DFT results

ZrCoSi (P4/nmm); r2SCAN meta-GGA; density of states within about 0.4 eV of the Fermi level 0.637 states/eV per atom
Ta5W2VC8 (Cm); r2SCAN meta-GGA; density of states within about 0.4 eV of the Fermi level 0.334 states/eV per atom